[r2SCAN meta-GGA] tetragonal NiPb (P4/nmm, No. 129): volume per atom = 20.8 A^3/atom
[r2SCAN meta-GGA] trigonal Cs4NaSnWO3F9 (P3m1, No. 156), (10-10) slab: surface energy γ = 0.24 J m-2